Calculated properties

L12 Al3Sc(111) / C54 TiSi2(001) junction, listed from the bottom up, matched at 3:4 surface cells, strained by up to 2.7%, close-packed rows parallel, with a the shortest axis and c the longest by DFT-r2SCAN (remark: an idealized interface) -> net areal charge density σ<sub>Bader</sub> of the lower Al<sub>3</sub>Sc 4.5 e/nm², net Bader charge per area σ<sub>Bader</sub> of the upper TiSi<sub>2</sub> -4.5 e/nm²